First-principles data

According to r²SCAN on HSE06 geometries, As on Si's site next to Pt on Si's site in diamond cubic Si [Fd-3m] (charge -1, spin 1, about C3v symmetry, nucleus: Si with 4 Si at 2.36 to 2.37 Å, 3.8 Å from the atom with the most spin, mean of 6 alike) (remark: the ground state is unsure; sensitive to the k-mesh; rough, as it's sensitive to the k-mesh; the isotropic part lacks core polarization) has an isotropic ²⁹Si hyperfine coupling a of -20.3 MHz and an axial ²⁹Si hyperfine coupling b (A∥ = a + 2b) of -1.73 MHz.